DFT results

With r²SCAN+U, we obtain for CoFeCrO4 (No. 76) a cobalt 3d occupation number per atom of 7.2, a cobalt 3d band centre (filled states only, valence band top at zero) of -2.54 eV, an iron 3d occupation number per atom of 5.7, an iron 3d band centre (filled states only, valence band top at zero) of -5.75 eV, a chromium 3d occupation number per atom of 4.1 and a chromium 3d band centre (filled states only, valence band top at zero) of -2.28 eV.

With r²SCAN+U+rVV10, we obtain for InSnVCl6 (No. 149) an indium 5s occupation number per atom of 1.9, an indium 5s band centre (filled states only, valence band top at zero) of -2.17 eV, an indium 5p occupation number per atom of 0.7, a tin 5s occupation number per atom of 1.9, a tin 5s band centre (filled states only, valence band top at zero) of -4.98 eV and a tin 5p occupation number per atom of 1.3.

With DFT-r2SCAN, we obtain for BaCuGe (No. 187) a barium 5p occupation number per atom of 6.0, a mean energy of the filled barium 5p states measured from the Fermi level of -13.33 eV, a copper 3d occupation number per atom of 9.7, a mean energy of the filled copper 3d states measured from the Fermi level of -2.76 eV, a germanium 4s occupation number per atom of 1.7 and a mean energy of the filled germanium 4s states measured from the Fermi level of -7.89 eV.

Calculations on Sc3Ni7Cu2 (R-3m) with DFT-r2SCAN yield a scandium 3d occupation number per atom of 1.9, a mean energy of the filled scandium 3d states measured from the Fermi level of -2.38 eV, a nickel 3d occupation number per atom of 8.9, a mean energy of the filled nickel 3d states measured from the Fermi level of -1.95 eV, a copper 3d occupation number per atom of 9.7 and a mean energy of the filled copper 3d states measured from the Fermi level of -3.36 eV.

Calculations on UNb2O6 (No. 12) with r²SCAN+U yield a uranium 6d occupation number per atom of 1.3, a uranium 6d band centre (filled states only, valence band top at zero) of -5.68 eV, a uranium 5f occupation number per atom of 2.7, a uranium 5f band centre (filled states only, valence band top at zero) of -1.43 eV, a niobium 4d occupation number per atom of 2.8 and a niobium 4d band centre (filled states only, valence band top at zero) of -4.49 eV.

Calculations on SnSiSe4 (No. 112) with r²SCAN+rVV10 yield a tin 5s occupation number per atom of 1.3, a tin 5s band centre (filled states only, valence band top at zero) of -7.90 eV, a tin 5p occupation number per atom of 2.0, a silicon 3p occupation number per atom of 2.3, a selenium 4p occupation number per atom of 4.4 and a selenium 4p band centre (filled states only, valence band top at zero) of -2.28 eV.

Calculations on TaNb2MoCo2 (No. 42) with DFT-r2SCAN yield a cobalt 3d occupation number per atom of 7.8 and a mean energy of the filled cobalt 3d states measured from the Fermi level of -2.26 eV.

With DFT-r2SCAN, we obtain for MgCuAgZn (F-43m) a copper 3d occupation number per atom of 9.9, a mean energy of the filled copper 3d states measured from the Fermi level of -3.10 eV, a silver 4d occupation number per atom of 9.9, a mean energy of the filled silver 4d states measured from the Fermi level of -5.60 eV, a zinc 3d occupation number per atom of 10 and a mean energy of the filled zinc 3d states measured from the Fermi level of -7.58 eV.

Calculations on Na2MnCrTe4 (No. 10) with r²SCAN+rVV10 yield a tellurium 5p occupation number per atom of 4.8 and a mean energy of the filled tellurium 5p states measured from the Fermi level of -2.68 eV.

Calculations on Au4Ge2Bi3 (No. 2) with DFT-r2SCAN yield a gold 5d occupation number per atom of 9.6, a mean energy of the filled gold 5d states measured from the Fermi level of -4.86 eV, a germanium 4s occupation number per atom of 1.7, a mean energy of the filled germanium 4s states measured from the Fermi level of -8.17 eV, a germanium 4p occupation number per atom of 2.7 and a mean energy of the filled germanium 4p states measured from the Fermi level of -3.81 eV.

With r²SCAN+U, we obtain for Sr8Fe2Ru2O13 (No. 12) an iron 3d occupation number per atom of 5.7, an iron 3d band centre (filled states only, valence band top at zero) of -6.68 eV, a ruthenium 4d occupation number per atom of 6.6, a ruthenium 4d band centre (filled states only, valence band top at zero) of -2.43 eV, an oxygen 2p occupation number per atom of 5.2 and an oxygen 2p band centre (filled states only, valence band top at zero) of -3.62 eV.

Calculations on ScRuSn4 (I4/mcm) with DFT-r2SCAN yield a tin 5p occupation number per atom of 2.6 and a mean energy of the filled tin 5p states measured from the Fermi level of -3.43 eV.

Calculations on In2AsSe (No. 123) with DFT-r2SCAN yield an indium 5s occupation number per atom of 1.2, a mean energy of the filled indium 5s states measured from the Fermi level of -5.11 eV, an indium 5p occupation number per atom of 1.5, an arsenic 4s occupation number per atom of 1.6, a mean energy of the filled arsenic 4s states measured from the Fermi level of -10.66 eV and an arsenic 4p occupation number per atom of 3.7.

With DFT-r2SCAN, we obtain for NaCl-type CuCl a copper 3d occupation number per atom of 9.9, a copper 3d band centre (filled states only, valence band top at zero) of -1.21 eV, a chlorine 3p occupation number per atom of 5.6 and a chlorine 3p band centre (filled states only, valence band top at zero) of -5.52 eV.

Calculations on MgWPd6 (No. 123) with DFT-r2SCAN yield a tungsten 5d occupation number per atom of 4.7, a mean energy of the filled tungsten 5d states measured from the Fermi level of -3.68 eV, a palladium 4d occupation number per atom of 9.3 and a mean energy of the filled palladium 4d states measured from the Fermi level of -3.38 eV.

With DFT-r2SCAN, we obtain for K2ZnGeF6 (R-3) a potassium 3p occupation number per atom of 6.0, a potassium 3p band centre (filled states only, valence band top at zero) of -12.63 eV, a zinc 3d occupation number per atom of 9.9, a zinc 3d band centre (filled states only, valence band top at zero) of -4.77 eV, a germanium 4s occupation number per atom of 1.8 and a germanium 4s band centre (filled states only, valence band top at zero) of -4.72 eV.

With DFT-r2SCAN, we obtain for La2NiRh3Ga4 (No. 115) a lanthanum 5d occupation number per atom of 2.0, a mean energy of the filled lanthanum 5d states measured from the Fermi level of -2.74 eV, a lanthanum 4f occupation number per atom of 0.2, a mean energy of the filled lanthanum 4f states measured from the Fermi level of -1.85 eV, a nickel 3d occupation number per atom of 8.9 and a mean energy of the filled nickel 3d states measured from the Fermi level of -1.94 eV.

Calculations on RhPtBi2 (No. 164) with DFT-r2SCAN yield a bismuth 6p occupation number per atom of 3.0 and a mean energy of the filled bismuth 6p states measured from the Fermi level of -3.73 eV.

With DFT-r2SCAN, we obtain for YNi3Al2 (No. 191) an yttrium 4d occupation number per atom of 2.1, a mean energy of the filled yttrium 4d states measured from the Fermi level of -2.83 eV, a nickel 3d occupation number per atom of 8.9, a mean energy of the filled nickel 3d states measured from the Fermi level of -2.22 eV, an aluminum 3p occupation number per atom of 2.4 and a mean energy of the filled aluminum 3p states measured from the Fermi level of -3.54 eV.

Calculations on BaYb2Si3O10 (No. 11) with DFT-r2SCAN yield a barium 5p occupation number per atom of 5.9, a barium 5p band centre (filled states only, valence band top at zero) of -10.60 eV, an ytterbium 5d occupation number per atom of 1.2, an ytterbium 5d band centre (filled states only, valence band top at zero) of -3.26 eV, an ytterbium 4f occupation number per atom of 13 and an ytterbium 4f band centre (filled states only, valence band top at zero) of -1.29 eV.

Calculations on Y6Pd13Ga4 (No. 229) with DFT-r2SCAN yield an yttrium 4d occupation number per atom of 1.9, a mean energy of the filled yttrium 4d states measured from the Fermi level of -2.75 eV, a palladium 4d occupation number per atom of 9.3, a mean energy of the filled palladium 4d states measured from the Fermi level of -3.50 eV, a gallium 4s occupation number per atom of 1.2 and a mean energy of the filled gallium 4s states measured from the Fermi level of -7.11 eV.

Calculations on MoMn2GaN (P4/mmm) with DFT-r2SCAN yield a gallium 4p occupation number per atom of 2.5, a mean energy of the filled gallium 4p states measured from the Fermi level of -3.58 eV, a nitrogen 2p occupation number per atom of 4.2 and a mean energy of the filled nitrogen 2p states measured from the Fermi level of -6.89 eV.

Calculations on VNiGe (No. 62) with DFT-r2SCAN yield a germanium 4p occupation number per atom of 3.3 and a mean energy of the filled germanium 4p states measured from the Fermi level of -4.06 eV.

With DFT-r2SCAN, we obtain for KTl2MgF5 (No. 71) a fluorine 2p occupation number per atom of 5.7 and a fluorine 2p band centre (filled states only, valence band top at zero) of -2.25 eV.